Computed values

Fe1 Mn1 (P6mm, No. 183)
functional: LDA
magnetic moment: 2.97 Bohr magnetons per atom

Ir2 Pt2 Rh3 (C2/m, No. 12)
functional: r2SCAN
lattice parameter a: 8.620 Å
lattice parameter b: 3.850 Å
length of lattice vector c: 6.088 Å
density: 17.99 g/cm³
average nearest-neighbour interatomic distance: 2.694 Å
conventional-cell β: 98.24 degrees

Nb2VCr (P4/mmm), on the lattice of Nb2VMo
functional: MACE-MPA-0 (machine-learned potential)
C44: 5.97 GPa
Voigt-Reuss-Hill Poisson ratio ν$_{VRH}$: 0.417

Pb2Zn2S3Te (Amm2), on the lattice of Pb2Cd2S3Te
functional: SG4
hole conductivity effective mass (directional harmonic mean): 0.657 m₀